Simulation summary

With r2SCAN, we obtain for Na₁₅SrIn₄O₉F₁₁ (Pm) a density of 4.14 g/cm³ and a cohesive energy of 4.07 eV/atom.
Calculations on O'3-sodium nickel oxide with r²SCAN+U yield a shear modulus of 81 GPa and a Young's modulus of 199 GPa.